Simulation summary

PBEsol on HSE06 geometries run on baddeleyite-type HfO2, Cu–In complex (Cu_{i}–In_{Hf}), charge -1, spin 1/2, about C1 symmetry, nucleus: O with 4 Hf at 2.09 to 2.30 Å and 1 Cu at 2.27 Å, 2.27 Å from the atom with the most spin (remark: this charge is never the stable one) finished: a_iso(¹⁷O) = -42.9 MHz, ¹⁷O anisotropic hfi parameter (A∥ − a)/2 = -9.75 MHz, quadrupolar coupling constant χ of oxygen-17 = 1.15 MHz, atomic spin population (Voronoi partitioning) = 0.073 electrons
PBEsol ΔSCF on r²SCAN+rVV10 geometries run on clean (111) surface of rhodium, surface Rh atom (bonded to 9 Rh, and to O of the adsorbate; 0.1 Å above the adsorbate-free surface's top heavy atom) beside intact adsorbed SiMe3(OH), surface coverage 1.01 nm⁻² (remark: its lab check passed, but had no case like this) finished: Rh 3d5/2 binding energy (referenced to the Fermi level, calibrated to one measured line) = 307.00 eV, Rh 3d5/2 binding energy shift relative to the substrate peak = -0.22 eV
PBEsol on HSE06 geometries run on alpha-quartz SiO2, Cu–Mg complex (Cu_{i}–Mg_{Si}), charge +2, spin 3/2, about C1 symmetry, nucleus: Cu with 3 O at 1.85 to 1.94 Å, part of the defect, 3.95 Å from the atom with the most spin (remark: not checked against measurements) finished: ⁶³Cu NQCC (eQV_zz/h) = 50.5 MHz
DD-RSH-CAM run on hafnon (HfSiO4), P substituting for O (PO) (remark: a further charge may be stable; this method missed its lab check) finished: q_max (stable charge states) = 7 e
HISS run on 4H-SiC, vacancy–P complex (VC–PSi), Si_h–C_k site pair, total magnetization 1 μ_B (q = 0) and 0 μ_B (q = -1) (remark: this method missed its lab check) finished: acceptor ionization energy (0/-) = 2.80 eV, (0/-) CTL below the CBM = 0.88 eV
DFT-HSE06 run on bixbyite In2O3 [Ia-3], Mg on In's site next to Mg on In's site, charge -1, spin 1/2, on the In site with 6 O at a mean 2.18 Å and the In site with 6 O at a mean 2.19 Å, about C1 symmetry (remark: this charge is never the stable one) finished: N↑ − N↓ summed over all In atoms = -0.01 electrons, N↑ − N↓ summed over all Mg atoms = -0.01 electrons, N↑ − N↓ summed over all O atoms = 1.02 electrons
HSE06 on r²SCAN geometries run on amorphous phase of In-Ga-Zn-O with 1:3:6 cation stoichiometry, O atom (bonded to 1 Ga and 3 Zn at 1.85 to 2.06 Å), pristine, quenched model 8 (remark: such values missed their lab check; a learned potential made the glass) finished: oxygen-17 quadrupolar coupling C_Q = -3.97 MHz
HSE06 on r²SCAN geometries run on amorphous phase of In-Ga-Zn-O with 3:2:1 cation stoichiometry, O atom (bonded to 3 In; 3.67 Å from the defect) at an O vacancy (charge +2; the missing O was bonded to 4 In; nearest metals In at 2.3 Å, In at 2.4 Å, In at 2.6 Å, In at 2.7 Å and Ga at 3.3 Å) (remark: such values missed their lab check; a learned potential made the glass; the structure isn't a minimum in HSE06) finished: oxygen-17 quadrupolar coupling C_Q = 5.76 MHz
HISS run on interstitial nitrogen close to the interface of SiO2 with the (001) face of silicon (model 2), 1.3 Å on the Si side of interface 1, coordinated by 3 Si at charge +1 and by 3 Si at charge -1 (remark: one site in one model; includes a wider rearrangement of the stack; the defect moves or rebonds away from this site; the same calculation in HSE06 missed its lab check) finished: effective U for charge state 0 = 0.08 eV
PBEsol on HSE06 geometries run on α-Al2O3, Hg substituting for Al (HgAl), charge +1, spin 1, about C3 symmetry, nucleus: Hg with 6 O at 2.06 to 2.17 Å, part of the defect and with the most spin finished: atomic spin population (Voronoi partitioning) = 0.419 electrons
PBEsol on HSE06 geometries run on monoclinic ZrO2 [P21/c], Cl on O's site next to Ga on Zr's site, charge -1, spin 1/2, on the O site with 3 Zr at a mean 2.09 Å, about C1 symmetry, nucleus: Zr with 7 O at 2.05 to 2.30 Å, 5.64 Å from the atom with the most spin (remark: hardly checked against measurements for such a metal; this charge is never the stable one; much of the isotropic part may be the PAW potential's error; the isotropic part is numerically unsure by about 3 MHz; the orbital term is left out, and may be large; the isotropic part lacks core polarization) finished: isotropic component of the ⁹¹Zr hyperfine tensor = -6.79 MHz
HSE06 on r²SCAN+rVV10 geometries run on vacancy-compensated Ca-doped Pca2₁ Hf0.5Zr0.5O2, Ca on 6.25% of cation sites and vacancies on 3.12% of O sites, coherent with the (001) plane of the polar phase at +2% biaxial strain, in its own most stable orientation, one SQS supercell (Hf15Zr15Ca2O62) (remark: not checked against measurements) finished: film energy relative to the polar orthorhombic phase (Pca2_1) film = -16.1 meV per formula unit
DD-PBE0 on HSE06 geometries run on Si, S–S complex (SSi–SSi), charge +1, spin 1/2, about D3d symmetry, nucleus: Si with 1 S at 2.30 Å and 3 Si at 2.33 to 2.36 Å, with the most spin, mean of 6 alike (remark: probably depends on the cell's size; sensitive to the k-mesh; the isotropic part lacks core polarization) finished: Si-29 contact hyperfine constant = -14.3 MHz, anisotropic part b of the silicon-29 hyperfine interaction (where A∥ = a + 2b) = -4.80 MHz
harmonic transition-state theory on RPBE//rev-vdW-DF2 run on surface reaction (CH3)3CNH2_ads → CH3C(CH2)(CH3)NH2_ads + H_ads on Mo(110) with 10.7 × 10¹⁴ cm⁻² of preadsorbed O, lateral cell area: 1.12 nm² (remark: the layer has a lower arrangement that the search missed; the layer rearranges into a higher form than its reference, and a lower one may exist; any barrier to entering the layer is left out; may be too fast, as any rise to the separated fragments isn't counted) finished: log10 γ (reaction probability per gas-phase collision with the surface, no blocking by the layer, 300 °C) = -13.6
PBEsol on HSE06 geometries run on AlN, vacancy–Y complex (VAl–YAl), charge 0, spin 3/2, about Cs symmetry, nucleus: Al with 4 N at 1.87 to 1.88 Å, 1.88 Å from the atom with the most spin, mean of 2 alike finished: atomic spin population (Voronoi partitioning) = 0.002 electrons
HISS run on an As dangling bond (backed by two Ga and one In) with added H near the interface of Al2O3 on In0.5Ga0.5As(110), 0.6 Å into the In0.5Ga0.5As from interface 1, the upper (110) face of In0.5Ga0.5As against Al2O3 (remark: one site in one model; a metastable level in HSE06; a lower structure may be missing; the carrier is trapped on other atoms nearby; the same calculation in HSE06 missed its lab check) finished: (+1/0) charge transition level above the VBM of In0.5Ga0.5As = 0.00 eV